When SnMgP$_{2}$ (I$\bar{4}$2d, no. 122) is calculated with r2SCAN+rVV10, the shear modulus is 29 GPa and the modulus of elasticity is 75 GPa.